DFT results

r2SCAN+rVV10 run on F8Rb2Zn3 (space group C2/m, monoclinic), (31-1)-oriented surface finished: valence band maximum below the vacuum level = 7.51 eV